Computed values

Task: estimate the HSE06 hybrid DFT result for B on Si's site next to interstitial Cu in α-quartz SiO2 [P3221] (net spin 0 μB at charge 0 and 1 μB at charge -1) (remark: one charge is never the lowest (negative U); such values missed their lab check).
Answer: relaxation energy (charge 0, from the geometry of charge -1) 2.97 eV, Huang Rhys factor (charge 0, from the geometry of charge -1) 79, effective phonon energy (charge 0, along the 0/-1 configuration coordinate) 34 meV, effective phonon energy (charge -1, along the 0/-1 configuration coordinate) 32 meV and emission width at 0 K (hole capture at charge -1) 0.72 eV

Task: estimate the r2SCAN meta-GGA result for substitutional H at the O site in an amorphous ZrO2 stack between TiN(001) electrodes with 5.2 extra O/nm² (interface #1, 1.9 Å from the electrode's outermost atomic layer, first shell of 1 Ti and 2 Zr, 8.6×10¹³/cm²) (remark: one site in one model).
Answer: number of Bader electrons that the electrode gains from the defect 0.37, length of the H atom's shortest bond, to Ti 2.010 Å and Bader charge of the H atom -0.62 e

Q: What does r2SCAN+rVV10 give for one Ar atom in Sc2O3 glass (guest stationary in the most stable position of one cell, its centre 2.06 Å from the nearest atom of the empty glass, nearest guest–host pair Ar–O at 2.53 Å) (remark: a learned potential made the glass; bonds of the glass change)?
A: The harmonic wavenumber of the guest with the glass held still (highest mode) is 290 cm-1, the harmonic wavenumber of the guest with the glass held still (2nd highest mode) is 160 cm-1 and the harmonic wavenumber of the guest with the glass held still (3rd highest mode) is 110 cm-1.

Task: estimate the r2SCAN+rVV10 result for a gain peak (mostly the symmetric C-H stretch of CH3 bonded to Si) in the infrared difference spectrum (after less before, reacting groups only, field normal to the surface, 20 cm-1 line width) of the step O-H* + SiMe3(NMe2) → O-SiMe3* + HNMe2 on amorphous HfO2 surface model (OH coverage = 6.7 nm⁻²) (1.2 nm² surface cell) (remark: such values missed their lab check in r2SCAN+rVV10; one small patch, and a learned potential made the glass; the product may have lower forms).
Answer: harmonic wavenumber 3007 cm-1

Q: What does r2SCAN+rVV10//rev-vdW-DF2 give for atomic H adsorbed on δ-Ni2Si(100) (indexed with b < a < c, Ni termination) pre-dosed to 5.7 SiCl per nm² (supercell area of 1.05 nm²) (remark: the same calculation in rev-vdW-DF2 missed its lab check on clean surfaces)?
A: The formation energy (against H2(g)) is -0.32 eV and the change in adsorption energy from the clean surface (positive if weaker) is 0.02 eV.

Task: estimate the PBE0-D3(BJ) on r2SCAN+rVV10 geometries result for the reaction La-O + H2S → La-SH + H-O of one molecule with one La-O bond in La2Si2O7 glass (breaking one 2.64 Å bond picked so that both TS and product lie low in energy, where the target La has 9 bonds to O and the outgoing O has 3 to La, the breaking one meeting the others at 95° and 138°) (remark: not checked against measurements; a learned potential made the glass; other bonds change too; the search is unsure in glasses with a metal).
Answer: energy of the molecule beside the bond before it reacts (relative to the free gas and the empty glass) -0.73 eV

Q: What does PBEsol on HSE06 geometries give for Al substituting for Si adjacent to F substituting for O (Al_Si–F_O) in zircon-type HfSiO4 (charge -1, spin 1/2, about Cs symmetry, nucleus: Hf with 7 O at 2.14 to 2.32 Å and 1 F at 2.23 Å, with the most spin) (remark: hardly checked against measurements for such a metal; this charge is never the stable one; the orbital term is left out, and may be large; the isotropic part lacks core polarization)?
A: The isotropic ¹⁷⁷Hf hyperfine coupling a is -63.2 MHz and the axial ¹⁷⁷Hf hyperfine coupling b (A∥ = a + 2b) is -14.4 MHz.

Q: What does DLPNO-CCSD(T)/CBS//B3LYP-D4 plus ωB97M-V/SMD solvation give for Si–F bond cleavage in Si(OH)3-F by H2O in aqueous solution (no explicit water beyond the model, etchant concentration 1 mol·L⁻¹, associative mechanism) (remark: this method missed its lab check; in ωB97M-V/SMD it lies below a neighboring minimum, so is no barrier from that side)?
A: The Gibbs energy of the first transition state relative to the separated reactants (Si-O forms, 25 °C) is 38.2 kJ/mol.

Q: What does DD-PBE0 on HSE06 geometries give for Tc substituting for Si (Tc_Si) in 4H-SiC (4H polytype, charge 0, spin 1/2, on the quasi-cubic site of Si, about C1 symmetry, nucleus: Si with 4 C at 1.88 to 1.90 Å, 3.04 Å from the atom with the most spin)?
A: The net spin on the atom (in its Voronoi cell) is 0.008 electrons.

Q: What does HSE06 on r2SCAN geometries give for an O atom (bonded to 2 Ga and 1 Zn; 3.28 Å from the defect) at an O vacancy holding one H (charge +1; as H on metal; the missing O was bonded to 2 Ga and 1 Zn; nearest metals Ga at 1.6 Å, Zn at 2.6 Å, Ga at 2.7 Å, Ga at 2.9 Å and Ga at 3.1 Å) in In-Ga-Zn oxide (amorphous, 1:2:1 metal atomic ratio) (remark: such values missed their lab check; a learned potential made the glass)?
A: The quadrupole coupling C_Q of ¹⁷O is 5.79 MHz.

Q: What does PBE0-D3(BJ)//ωB97X-D3(BJ) give for the gas-phase oxygen transfer Rh(C2H4)2(acac) + N2O → RhO(C2H4)2(acac) + N2 (acac: acetylacetonate) (remark: the same calculation in ωB97M-V missed its lab check on transition metals' reaction enthalpies)?
A: The reaction enthalpy at 298 K is -0.9 kJ/mol.

Q: What does LAK on r2SCAN geometries give for an O atom (bonded to 2 Ga and 1 Zn; 3.77 Å from the defect) at interstitial H (charge -1; as a hydroxyl; nearest metals Zn at 2.3 Å, Ga at 2.4 Å, Ga at 2.5 Å, Zn at 2.6 Å and Ga at 3.3 Å) in non-crystalline Ga-Zn oxide of metal composition Ga:Zn = 2:1 (remark: such values missed their lab check; a learned potential made the glass; it may ionize in a larger cell; metals trap two of the electrons)?
A: The quadrupole coupling C_Q of ¹⁷O is 4.75 MHz.

Q: What does r2SCAN ΔSCF on HSE06 geometries give for an added Cl atom (bonded to 1 Si at 2.00 Å; 5.1 Å into the amorphous SiO2 from the interface) at a Si dangling bond (backed by three O) with added Cl (charge 0; 5.7 Å into the amorphous SiO2 from the interface) in a stack of nitrided SiO2 layer on (001)-oriented Si (remark: atoms' shifts narrowly missed their lab check; one small model of the interface)?
A: The core-level Cl 2p3/2 binding energy (from the valence band maximum of Si, calibrated to one measured line) is 199.75 eV.

Q: What does PBEsol on r2SCAN geometries give for Cd solute in tantalum nitride (TaN) [No. 187] (rich limits from the elemental reference phases or the onset of spontaneous vacancy formation, neglecting secondary compound phases) (remark: the same calculation in r2SCAN missed its lab check; a structure wasn't relaxed in its final electronic state)?
A: The equilibrium activation energy of diffusion by Ta vacancies, from its most stable site (Ta-rich) is 6.55 eV and the equilibrium activation energy of diffusion by Ta vacancies, from its most stable site (N-rich) is 3.88 eV.

Q: What does optB88-vdW//rev-vdW-DF2 give for CH2OH adsorbed on Rh(211) precovered with 1.7 (MeCp) per nm² (1.78 nm² cell) (remark: the same calculation in rev-vdW-DF2 missed its lab check on clean surfaces; the layer has a lower arrangement that the search missed; the clean surface's cell may differ in width)?
A: The change in adsorption energy from the clean surface (positive if weaker) is 0.06 eV.

Task: estimate the r2SCAN meta-GGA result for Au-doped Σ3 (111)[1-10] symmetric tilt grain boundary of fcc Cu (lowest-energy site, one solute atom per 0.66 nm²).
Answer: shortest Au-Cu distance from the solute 2.59 Å, Bader charge of the Au solute -0.58 e and Voronoi volume of the Au solute 12.4 Å³